{"compound": "the aqueous oxidation of the Si-H bond of Si(SiH3)3-H (a cluster model of silicon) by ClO⁻", "system": "3 further explicit waters, etchant at 1 mol/L, an alternative to the lowest path found, one-step oxidation", "method": "DLPNO-CCSD(T)/CBS//B3LYP-D4 plus ωB97M-V/SMD solvation", "remark": "this method missed its lab check", "Gibbs energy barrier at 25 °C (largest rise from the reactants or any minimum reached first) [kJ/mol]": 94.0}
{"compound": "the aqueous cleavage of the Si-O bond of Si(NHSiH3)(OSiH3)(OH)-OSiH3 (a cluster model of silicon oxynitride) by water (helped by H3PO4)", "system": "3 further explicit waters, etchant at 1 mol/L, associative path", "method": "PBE0-D3(BJ)/SMD//B3LYP-D4", "remark": "this method missed its lab check", "Gibbs energy barrier at 25 °C (largest rise from the reactants or any minimum reached first) [kJ/mol]": 80.2, "log10 of the Eyring rate per bond in s⁻¹ (25 °C, 1 mol/L of etchant)": -1.3}
{"compound": "aqueous cleavage of the Si-O bond of Si(OH)-O at a bridgehead of the cage Si(OSiH2O)3SiH (a cluster model of SiO2) by acid hydrolysis with H3O⁺", "system": "3 further explicit waters, etchant at 1 mol/L, associative path", "method": "ωB97M-V/SMD//B3LYP-D4", "remark": "this method missed its lab check; probably too high, as the hydronium must stay beside the bond", "Gibbs energy barrier at 25 °C (largest rise from the reactants or any minimum reached first) [kJ/mol]": 92.7, "log10 of the Eyring rate per bond in s⁻¹ (25 °C, 1 mol/L of etchant)": -3.5, "log10 of the second-order Eyring rate constant per bond in L mol⁻¹ s⁻¹ (25 °C, dilute limit)": -3.5}
{"compound": "the aqueous cleavage of the Si-O bond of Si(OH)3-OH by acid hydrolysis with H3O⁺", "system": "3 further explicit waters, etchant at 1 mol/L, associative path", "method": "r2SCAN-D4/SMD//B3LYP-D4", "remark": "this method missed its lab check; probably too high, as the hydronium must stay beside the bond", "Gibbs energy barrier at 25 °C (largest rise from the reactants or any minimum reached first) [kJ/mol]": 64.9, "log10 of the Eyring rate per bond in s⁻¹ (25 °C, 1 mol/L of etchant)": 1.4}
{"compound": "aqueous oxidation of the Si-Si bond of Si(OH)-Si under the dimer of a nine-atom cage cut from Si(100) and capped with H (a cluster model of silicon) by peracetic acid", "system": "3 further explicit waters, etchant at 1 mol/L, multistep oxidation", "method": "PBE0-D3(BJ)/SMD//B3LYP-D4", "remark": "this method missed its lab check", "Gibbs energy barrier at 25 °C (largest rise from the reactants or any minimum reached first) [kJ/mol]": 72.5, "log10 of the Eyring rate per bond in s⁻¹ (25 °C, 1 mol/L of etchant)": 0.1}
{"compound": "the aqueous cleavage of the Zn-O bond of Zn(OH)(H2O)2-OZn(OH)(H2O)2 (a cluster model of an oxide of In, Ga, Zn or Sn, such as IGZO or ITO) by oxalic acid", "system": "3 further explicit waters, etchant at 1 mol/L, a path on which the metal first binds the new group", "method": "ωB97M-V/SMD//B3LYP-D4", "remark": "this method missed its lab check; the metal has fewer neighbors than in many solids, so may react far more easily than its film; the metal may hold too few waters; ωB97M-V's barriers on metals are below measured ones; forms with a further bridge, which can be much lower, were left out", "Gibbs energy barrier at 25 °C (largest rise from the reactants or any minimum reached first) [kJ/mol]": 29.0, "log10 of the Eyring rate per bond in s⁻¹ (25 °C, 1 mol/L of etchant)": 7.7}
{"compound": "NH₃-mediated Si–N bond cleavage in the Si(NH₂)₂(OH)-NHSiH₃ cluster model of SiN_x in water", "system": "3 further explicit waters, etchant at 1 mol/L, associative path", "method": "r2SCAN-D4/SMD//B3LYP-D4", "remark": "this method missed its lab check; ωB97M-V's Si-N barriers are far below those from measured etch rates", "Gibbs energy barrier at 25 °C (largest rise from the reactants or any minimum reached first) [kJ/mol]": 78.9, "log10 of the Eyring rate per bond in s⁻¹ (25 °C, 1 mol/L of etchant)": -1.0}
{"compound": "aqueous cleavage of the Si-O bond of Si(OH)3-OCH3 (a cluster model of deposited SiO2) by OH⁻", "system": "3 further explicit waters, etchant at 1 mol/L, associative path", "method": "PBE0-D3(BJ)/SMD//B3LYP-D4", "remark": "this method missed its lab check", "Gibbs energy barrier at 25 °C (largest rise from the reactants or any minimum reached first) [kJ/mol]": 51.9, "log10 of the Eyring rate per bond in s⁻¹ (25 °C, 1 mol/L of etchant)": 3.7}
{"compound": "the aqueous cleavage of the Si-Si bond of SiF3-Si(SiH3)3 (a cluster model of silicon) by OH⁻", "system": "3 further explicit waters, etchant at 1 mol/L, associative path", "method": "r2SCAN-D4/SMD//B3LYP-D4", "remark": "this method missed its lab check", "Gibbs energy barrier at 25 °C (largest rise from the reactants or any minimum reached first) [kJ/mol]": 38.5, "log10 of the Eyring rate per bond in s⁻¹ (25 °C, 1 mol/L of etchant)": 6.1}
{"compound": "Si–Si bond oxidation by H₂O₂ in water (SiH₂(OH)-Si(SiH₃)₂GeH₃ cluster model of SiGe)", "system": "3 further explicit waters, etchant at 1 mol/L, multistep oxidation", "method": "ωB97M-V/C-PCM//B3LYP-D4", "remark": "this method missed its lab check", "Gibbs energy barrier at 25 °C (largest rise from the reactants or any minimum reached first) [kJ/mol]": 86.1, "log10 of the Eyring rate per bond in s⁻¹ (25 °C, 1 mol/L of etchant)": -2.3}
{"compound": "aqueous cleavage of the Si-C bond of Si(OH)3-C2H5 (a cluster model of a low-k film, as made or after a plasma) by water", "system": "3 further explicit waters, in pure water, dissociative path", "method": "r2SCAN-D4/SMD//B3LYP-D4", "remark": "this method missed its lab check", "Gibbs energy barrier at 25 °C (largest rise from the reactants or any minimum reached first) [kJ/mol]": 178.0, "log10 of the Eyring rate per bond in s⁻¹ (25 °C, in pure water)": -18.4}
{"compound": "aqueous-phase scission of the germanium–silicon bond in GeH₂(SiH₃)-SiH₃ (a molecular model for SiGe) by H₃PO₄", "system": "3 further explicit waters, etchant at 1 mol/L, direct path with no adduct", "method": "ωB97M-V/C-PCM//B3LYP-D4", "remark": "this method missed its lab check; ωB97M-V's barriers for Ge and SiGe are far above those from measured etch rates", "Gibbs energy barrier at 25 °C (largest rise from the reactants or any minimum reached first) [kJ/mol]": 193.9, "log10 of the Eyring rate per bond in s⁻¹ (25 °C, 1 mol/L of etchant)": -21.2}